{"compound": "reaction SiCl2CH3* → CH3* + SiCl2* on Si-terminated IrSi(011) (axes b < a < c)", "method": "rev-vdW-DF2", "C-Si distance in the transition state (breaking bond) [Å]": 2.28, "magnitude of the transition state's imaginary frequency (rigid slab) [cm-1]": 145, "net Bader charge on the adsorbate in the transition state [e]": 0.07, "zero-point correction to the forward barrier [eV]": -0.03}
{"compound": "gas-phase dissociation Ga(iPr)⁺ → Ga + iPr⁺", "method": "ωB97M-V//ωB97X-D3(BJ)", "remark": "not checked against measurements", "dissociation energy at 0 K [eV]": 2.41}
{"compound": "amorphous In-Ga-Zn oxide (In:Ga:Zn = 2:1:1)", "system": "In atom (bonded to 6 O at 2.11 to 2.62 Å), defect-free, quenched sample 6", "method": "r2SCAN meta-GGA", "remark": "such values missed their lab check, which had only other elements; a learned potential made the glass", "quadrupole coupling C_Q of ¹¹⁵In [MHz]": 320, "field-gradient asymmetry η": 0.66}
{"compound": "freestanding (110)-oriented monoclinic HfO2 (P21/c) thin film with a thickness of 8 cation layers", "system": "both surfaces substituted, each with 1 × (3 O → 2 N) per 38 Å²", "method": "r²SCAN+rVV10", "remark": "the same calculation in HSE06 missed its lab check; the k-mesh can miss a band edge", "ionisation energy (from the bulk band edge, mean of both faces) [eV]": 6.26}
{"compound": "gas-phase ion-pair formation e⁻ + Si(nPr)(OMe) → Si(nPr)⁺ + OCH3⁻ + e⁻", "method": "PBE0-D3(BJ)//ωB97X-D3(BJ)", "remark": "not checked against measurements", "thermochemical threshold energy at 0 K [eV]": 9.70}
{"compound": "bond scission of adsorbed CHNH2 that gives CHNH* and H* on tungsten (110)", "method": "rev-vdW-DF2", "remark": "this method missed its lab check", "activation barrier from the adsorbed reactant [eV]": 0.74}
{"compound": "Si(100)-(2×1), with one H on each dimer atom", "system": "band of the bend of SiH bonded to three Si (4 modes per cell) at the reacting site before the step Si-H* + HfBr4 → Si-HfBr3* + HBr, 1.2 nm² cell", "method": "r²SCAN+rVV10", "harmonic wavenumber of the band's lowest mode [cm-1]": 613, "harmonic wavenumber of the band's highest mode [cm-1]": 621}
{"compound": "the reaction cyclo[CH(SiI)CHCHCHCH]* → cyclo[CH(Si)CHCHCHCH]* + I* on Si-terminated NiSi2(111)", "method": "r²SCAN+rVV10//rev-vdW-DF2", "remark": "the same calculation in rev-vdW-DF2 missed its lab check", "activation barrier from the adsorbed reactant [eV]": 0.20}
{"compound": "a-In-Zn-O (cation ratio In:Zn = 1:3)", "system": "O atom (bonded to 2 In and 2 Zn; 2.93 Å from the defect) at an O vacancy holding one H (charge +1; as H on metal; the missing O was bonded to 3 In and 1 Zn; nearest metals Zn at 2.0 Å, In at 2.1 Å, In at 2.2 Å, In at 2.7 Å and Zn at 2.8 Å)", "method": "LAK on r²SCAN geometries", "remark": "such values missed their lab check; a learned potential made the glass; the sign means little, as η is near 1", "quadrupole coupling C_Q of ¹⁷O [MHz]": 3.03}
{"compound": "excess Mo atom dissolved in P-doped SiO2 glass with P:Si of 1:8", "system": "averaged over cells with only the lowest-energy site of each counted", "method": "DD-PBE0 on r²SCAN geometries", "remark": "not checked against measurements; the glass is a bond-switching model; an electronic state is unsure; this method may prefer other sites", "transition level above valence band (+1/0) [eV]": 6.11}
{"compound": "Co3 Ga16 Y4", "space_group": "P4/mmm", "system": "geometry optimized at the r²SCAN level", "method": "LAK + Boltzmann transport with a constant mean free path", "remark": "the same calculation in r2SCAN missed its lab check; so anisotropic that a polycrystal's value can lie far from the mean", "ordinary weak-field Hall coefficient at 295 K (negative if electron-like) (field along a) [×10⁻¹⁰ m³/C]": -19.1, "ordinary weak-field Hall coefficient at 295 K (negative if electron-like) (field along c) [×10⁻¹⁰ m³/C]": 0.181, "ordinary weak-field Hall coefficient at 295 K (negative if electron-like) (averaged over directions) [×10⁻¹⁰ m³/C]": -12.7}
{"compound": "gas-phase electron-impact dissociative ionization e + CF3 → CF2⁺ + F + 2e", "method": "r²SCAN-D4//ωB97X-D3(BJ)", "remark": "not checked against measurements", "thermochemical threshold energy at 0 K [eV]": 15.00}